Crystal; Symmetry; Case; Theory; E_form [eV/atom]
SnSiGe2; P3m1, no. 156; ordered P3m1 structure with 17% unlike-atom pairs; PBE; 0.09